First-principles data

clean molybdenum (110) surface, HfCl4 adsorbed on a full inhibitor layer of butylphosphonic acid (bound by BuPO3H2 → PC4H10O3* + ½ H2; 5.9 per nm²), less one molecule per cell,, in-plane cell area 1.54 nm² by r2SCAN+rVV10 (remark: not checked against measurements; the reference layer relaxed to a lower form) => molecular adsorption energy (negative if bound) -0.40 eV
gas-phase ion-pair formation e⁻ + ScHEt2 → ScHEt⁺ + C2H5⁻ + e⁻ by CCSD(T)//ωB97X-D3(BJ) (remark: not checked against measurements) => thermochemical threshold energy at 0 K 9.14 eV
gaseous Hf(NMe2)4(OH2) by PBE0-D3(BJ) (remark: a species has a lower, rearranged form) => dipole moment 1.51 D, HOMO energy -5.58 eV, calculated HOMO-LUMO gap 5.15 eV, zero-point energy 918.5 kJ/mol, standard entropy at 298 K 672 J/(mol K), harmonic wavenumber of the strongest infrared band 2959 cm-1
gas-phase reaction NbCl4(NiPr2) → NbCl4 + NiPr2 by a collision-limit estimate on CCSD(T)//PBE0-D3(BJ) (remark: not checked against measurements) => log10 of an upper bound on the high-pressure rate constant in s⁻¹ (200 °C) -8.5, log10 of an upper bound on the high-pressure rate constant in s⁻¹ (300 °C) -3.4, log10 of an upper bound on the high-pressure rate constant in s⁻¹ (400 °C) 0.1
aqueous cleavage of the Si-O bond of Si(CH3)3-OSi(OH)3 (a cluster model of a silylated oxide or low-k film) by OH⁻ with N(CH3)4⁺, microsolvated by 3 additional H2O, c(preassociated etchant) = 1 mol/L, associative path by ωB97M-V/SMD//B3LYP-D4 (remark: this method missed its lab check) => Gibbs energy barrier at 25 °C (largest rise from the reactants or any minimum reached first) 84.1 kJ/mol, log10 of the Eyring rate per bond in s⁻¹ (25 °C, 1 mol/L of preassociated etchant) -1.9
RuSi (Pm-3m), Si vacancy by GGA-PBEsol (remark: the same calculation in r2SCAN missed its lab check on diffusion in compounds) => migration barrier 1.99 eV, activation energy of diffusion, formation plus migration (stoichiometric crystal at 300 °C) 2.84 eV
L10 NiZn, monocrystalline with (111) top facet, current flow in the plane of that facet and normal to [1-10], zero surface specularity by r2SCAN + a Boltzmann size-effect model (remark: not checked against measurements; its bulk resistivity comes from a calculation that missed its lab check) => square-wire resistivity at 295 K (5 nm wide) 13.7 μΩ cm, square-wire resistivity at 295 K (10 nm wide) 8.85 μΩ cm, square-wire resistivity at 295 K (20 nm wide) 6.12 μΩ cm
the gas-phase dissociative ionization e⁻ + AlF3(NCMe) → AlF3⁺ + MeCN + 2 e⁻, NCMe: acetonitrile by ωB97M-V//ωB97X-D3(BJ) (remark: not checked against measurements; unsure, as CCSD(T) disagrees) => thermochemical threshold energy at 0 K 15.49 eV
bare Ru(0001), MoO2Cl2 adsorbed on a full inhibitor layer of 3-hexyne (bound by hexyne → C6H9* + ½ H2; 3.2 per nm²), 1.57 nm² cell by rev-vdW-DF2//r2SCAN+rVV10 (remark: not checked against measurements) => molecular adsorption energy (negative if bound) -0.56 eV
rearranged CFClBr₂⁺ → CFClBr + Br⁺ (gas phase) by ωB97M-V//ωB97X-D3(BJ) (remark: not checked against measurements) => dissociation energy at 0 K 3.84 eV
anatase TiO₂ (I4₁/amd), Cu substituting for Ti, charge 0, spin 3/2, about C2v symmetry, nucleus: Cu with 6 O at 1.96 to 2.02 Å, part of the defect and with the most spin by DD-PBE0 on HSE06 geometries (remark: a lower, rearranged state exists) => net spin on the atom (in its Voronoi cell) 1.038 electrons
a-InGaZnO₄ at a low density of 5.24 g/cm³, H atom (of a hydroxyl; nearest O at 0.993 and 1.75 Å; its O has Ga at 1.88 Å (which has 4 O), In at 2.15 Å (5 O)) at an O vacancy holding two H (charge +2; as one H on metal and a hydroxyl; the missing O was bonded to 2 In and 2 Zn; nearest metals Zn at 1.9 Å, Zn at 2.0 Å, In at 2.3 Å, In at 2.7 Å and Ga at 3.5 Å) by HSE06 on r2SCAN geometries (remark: such values missed their lab check, which had only other elements; a learned potential made the glass) => quadrupole coupling C_Q of ²H 0.211 MHz, field-gradient asymmetry η 0.13
amorphous In-Ga-Zn oxide (In:Ga:Zn = 2:1:1), Ga atom (with a share of the trapped electrons; neighbours O at 1.87, 1.90 and 1.98 Å; nearest metal In at 2.75 Å; 1.54 Å from the defect) at an O vacancy (charge 0; the missing O was bonded to 1 In, 1 Ga and 1 Zn; nearest metals Ga at 1.5 Å, In at 1.7 Å, Zn at 2.0 Å, Ga at 3.1 Å and Zn at 3.5 Å) by LAK on r2SCAN geometries (remark: such values missed their lab check; a learned potential made the glass) => quadrupole coupling C_Q of ⁷¹Ga 20.0 MHz, field-gradient asymmetry η 0.62
diffusion of the Al vacancy along the Σ5 (310)[001] symmetric tilt grain boundary in CsCl-type RhAl by r²SCAN (remark: not checked against measurements) => migration barrier (along [001]) 1.06 eV, migration barrier (along [1-30]) 3.21 eV, migration barrier in the easiest direction minus the bulk's -1.16 eV, migration barrier in the easiest direction minus the bulk's, plus the segregation energy -1.33 eV
bulk SiGe (F-43m) in which 3.12% of the silicon sites are occupied by antimony (impurity density 7.3×10²⁰ cm⁻³), ordered alloy supercell, periodic charge-neutral doping, pristine r2SCAN lattice constants, SOC not included by TASK on r2SCAN geometries (remark: not checked against measurements) => Fermi level above the conduction band edge (undoped host with as many electrons in jellium) 0.239 eV
clean platinum (111) surface, reaction Mo(NMe2)4 → Mo(NMe2)3* + NMe2* (Mo(NMe2)4 = tetrakis(dimethylamido)molybdenum), 1.07 nm² supercell, gas pressure 10 Pa by transition-state theory on rev-vdW-DF2//r2SCAN+rVV10 (remark: this method missed its lab check on sticking probabilities; a higher saddle may lie on the way; crowded by its periodic images; its electronic state is in doubt; other bonds change too) => log10 of the rate constant of the reaction from the adsorbed state in s⁻¹ (250 °C) 7.2
β-Si3N4(0001) with 6.0 NH2 and 6.0 NH per nm², etch step (*N)2(*NH)Si(NH2) + HF(g) → (*N)(*NH)SiF(NH2) + *NH (HF breaking the Si-N back bond (to *N)), 1.50 nm² cell by r2SCAN+rVV10 (remark: this method missed its lab check on barriers; a higher saddle may lie on the way) => activation barrier (from the adsorbed state) 1.88 eV, transition-state energy (relative to the separated reactants) 1.09 eV
free pair of neutral indium and tellurium atoms, lowest electronic state found, relative to the separated-atom limit by scalar-relativistic MP2 (remark: not checked against measurements; less sure, as one determinant describes the pair poorly) => interaction energy (0.8 Å apart) 730.1 eV
amorphous In-Ga-Zn oxide (In:Ga:Zn = 3:1:1), O atom (bonded to 1 In, 1 Ga and 2 Zn; 3.15 Å from the defect) at interstitial H (charge -1; as H on metal; nearest metals In at 1.9 Å, In at 2.1 Å, In at 2.9 Å, In at 3.2 Å and In at 3.7 Å) by r²SCAN (remark: such values missed their lab check; a learned potential made the glass; usually not the lowest form at this charge; includes a lasting rearrangement of the glass; the sign means little, as η is near 1) => quadrupole coupling C_Q of ¹⁷O -2.45 MHz, field-gradient asymmetry η 0.98
C₂HF + F dissociation channel of the isolated CF₂=CH molecule, parent molecule: 2,2-difluorovinyl radical by PBE0-D3(BJ)//ωB97X-D3(BJ) (remark: not checked against measurements) => bond dissociation energy at 0 K 2.90 eV
acid hydrolysis of the Si–C bond in Si(OH)₃-CH(SiH₃)₂ (a cluster model of SiC or SiCO) by H₃O⁺ in aqueous solution, 3 additional explicit water molecules, 1 M etchant, dissociative pathway by ωB97M-V/SMD//B3LYP-D4 (remark: this method missed its lab check; probably too high, as the hydronium must stay beside the bond) => Gibbs energy of the reactant complex relative to the separated reactants (25 °C) 30.1 kJ/mol, Gibbs energy of the first transition state relative to the separated reactants (H transfer, 25 °C) 178.1 kJ/mol, Gibbs energy of the first intermediate relative to the separated reactants (with the bond whole, 25 °C) 154.5 kJ/mol, Gibbs energy of the second transition state relative to the separated reactants (Si-C breaks, 25 °C) 162.9 kJ/mol, Gibbs energy of the second intermediate relative to the separated reactants (with the bond broken and nothing in its place, 25 °C) 127.4 kJ/mol, Gibbs energy of the product complex relative to the separated reactants (25 °C) -41.5 kJ/mol
amorphous hydrogenated silicon carbide (a-SiC:H) containing 42 at.% hydrogen (Si₄₀C₄₄H₆₀ model), reaction Si-CH3 + HF → Si-F + CH4 of one molecule with one Si-CH3 bond, attack at Si in 4-fold C coordination, breaking a typical 1.88 Å bond to C, which has 3 H and 1 Si nearest neighbors and bond angles of 106°, 108° and 120° with that bond by PBE0-D3(BJ) on r2SCAN+rVV10 geometries (remark: barely checked against measurements; the glass is a bond-switching model; probably about 0.2 eV too low, to judge by coupled cluster on molecules) => transition-state energy (relative to the free gas and the empty glass) 1.87 eV, activation barrier (from the molecule's lowest state beside the bond) 2.12 eV
gaseous BrF⁺, doublet, cation of: bromine monofluoride by ωB97X-D3(BJ) => Br-F distance 1.670 Å
Si-doped, O-deficient polar orthorhombic Pca2_1 Hf₀.₅Zr₀.₅O₂ with Si on 3.12% of cation sites and uncompensated vacancies on 1.56% of O sites, stress-free, one Zr₁₆Hf₁₅SiO₆₃ SQS, homogeneous ferroelectric reversal, oxygen shifting across the cation planes via the Pbcm phase by r2SCAN+rVV10 => mean travel of the anions relative to the cations 0.718 Å, effective charge of an anion over its travel -2.07 e